DFT results

## Ag₂MgS₄Sn (I-4)
r2SCAN+rVV10 results
volume per atom: 23.6 Å^3/atom